Simulation summary

Q: What does PBEsol give for a neutral Nb-on-Hf antisite in tetragonal HfZrNbN3 (space group I4mm) (supercell of 30 atoms)?
A: The mean density of states in a window of roughly ±0.4 eV centred on E_F is 0.348 states/eV per atom.

Q: What does rev-vdW-DF2 give for orthorhombic IrPtGe2 (space group Pmn2_1)?
A: The mean density of states in a window of roughly ±0.4 eV centred on E_F is 0.186 states/eV per atom.

Q: What does PBE give for Al substituting for Mg in MgYTl (space group P-62m) (11.1% Al) (remark: doubtful)?
A: The mean density of states in a window of roughly ±0.4 eV centred on E_F is 0.395 states/eV per atom.

Q: What does LDA (VWN) give for hexagonal ordered Ta0.5Nb0.5C (space group P-6m2)?
A: The mean density of states in a window of roughly ±0.4 eV centred on E_F is 0.753 states/eV per atom.

Q: What does PBE give for a Nb dopant on a Ta site in tetragonal Ta2VC3 (space group I4/mmm) (10% Nb-doped) (remark: doubtful: the cells may differ in a second way, such as a distortion that only some of them made, so their differences needn't come from the stated change)?
A: The mean density of states in a window of roughly ±0.4 eV centred on E_F is 0.411 states/eV per atom.

Q: What does PW91 give for a N dopant on an O site (site 1 of 3) in tetragonal BaSrTa2O6 (space group P4/mmm) (16.7% N-doped) (remark: doubtful)?
A: The mean density of states in a window of roughly ±0.4 eV centred on E_F is 0.194 states/eV per atom.

Task: estimate the PBE result for tetragonal Zr2Al (space group I4/mcm).
Answer: mean density of states in a window of roughly ±0.4 eV centred on E_F 1.116 states/eV per atom

Q: What does PBE give for ZrPt3Si4 (space group Pm) (under -3% of biaxial strain in the (001) plane (on the ordered crystal's own axes))?
A: The mean density of states in a window of roughly ±0.4 eV centred on E_F is 0.468 states/eV per atom.